Simulation summary

At the DFT (r2SCAN) level, an Ag-on-Zn substitution in hexagonal strontium zinc aluminum silicide Sr₄Zn₂AlSi₅ (space group P6̄m2) (site fraction 1/6) shows a mean distance from the doped site to its 3 nearest neighbours of 2.495 Å and a change in volume per atom of 0.629 %.
At the hybrid DFT (HSE06) level, a Ga-on-B substitution in orthorhombic CsB₂TaO₆ (space group Pmn2₁) (dopant: Ga, 25%) shows a mean distance from the doped site to its 3 nearest neighbours of 1.890 Å and a change in volume per atom of -3.407 %.
According to r2SCAN+rVV10, a Pb-on-Ge substitution in monoclinic GeS (space group P2₁/m) (dopant: Pb, 6.25%) (remark: doubtful: a label or description may not fit the structure that was computed) has a mean distance from the doped site to its 3 nearest neighbours of 2.801 Å.
According to DFT (r2SCAN), a F-on-O substitution in rutile GeO₂ (dopant: F, 25%) (remark: doubtful) has a mean distance from the doped site to its 3 nearest neighbours of 2.264 Å.
According to DFT-PBEsol, a Ga-on-S substitution (site 2 of 3) in monoclinic vanadium sulfide V₅S₈ (space group C2/m) (dopant: Ga, 12.5%) (remark: doubtful: a label or description may not fit the structure that was computed) has a mean distance from the doped site to its 3 nearest neighbours of 2.833 Å.
At the DFT (r2SCAN) level, a F-on-O substitution in a sheet of GeO (site fraction 1/16) (remark: doubtful: a label or description may not fit the structure that was computed) shows a mean distance from the doped site to its 3 nearest neighbours of 2.392 Å.
According to DFT-PBEsol, a Ca-on-Pb substitution (3-fold site) in red lead (Pb₃O₄) (site fraction 1/12) has a mean distance from the doped site to its 3 nearest neighbours of 2.319 Å and a change in volume per atom of -9.821 %.
According to DFT (r2SCAN), La substituting for Sr in SrHOI (space group C2/m) (1 in 8) (remark: doubtful) has a mean distance from the doped site to its 3 nearest neighbours of 2.488 Å.
At the r2SCAN+rVV10 level, Fe substituting for Se (site 1 of 2) in beta-SeO2 (space group Pmc21) (12.5% Fe) shows a mean distance from the doped site to its 3 nearest neighbours of 1.899 Å and a change in volume per atom of -1.152 %.
According to r2SCAN+rVV10, an As-on-S substitution (site 4 of 4) in triclinic W₂SnS₄Se₂ (space group P1) (site fraction 1/16) (remark: doubtful: the result may have an error that comes from the set-up or the analysis) has a mean distance from the doped site to its 3 nearest neighbours of 2.538 Å.
According to r2SCAN+D3(BJ), a Zn-on-Ga substitution (3-fold site) in monoclinic GaB₃N₂P₂ (space group Cm) (site fraction 1/4) has a mean distance from the doped site to its 3 nearest neighbours of 2.022 Å and a change in volume per atom of -0.009 %.
At the DFT (r2SCAN) level, Cd substituting for Bi in Bi2Ge3O9 (space group P63/m) (1 in 4) (remark: doubtful) shows a mean distance from the doped site to its 3 nearest neighbours of 2.253 Å.